First-principles data

| Compound | Symmetry | System | Theory | Lowest principal plasma energy [eV] | Ratio of the second-largest to the largest principal plasma energy | Width of the transparency window above the lowest plasmon [eV] | Reflectance at 633 nm [%] | −ε′/ε″ (633 nm) | L* colour parameter |
|---|---|---|---|---|---|---|---|---|---|
| MgPdSn | F$\bar{4}$3m | wavelength: 633, thickness: 10 | PBEsol | 7.45 | 1 | 0.00 | 87 | 4.00 | 88 |